First-principles data

formula, space group, system, theory, density of electronic states g(E) within roughly 0.2 eV on either side of the Fermi level [states/eV per atom]
Ti5Pd3, P4/mmm, "(110) surface, 8.2 Å film", HSE06, 0.582
Sc3Ru3Ge2Si, "P-62m, no. 189", "(10-10) face, 6.0 Å thin film", PBEsol, 0.806